According to SOGGA, CaS2C2O6H6 in R-3 has an effective mass of electrons of 0.81 m_0.
According to DFT (PBEsol), Sc2In2GaN5 in R-3m has an effective mass of electrons of 0.45 m_0.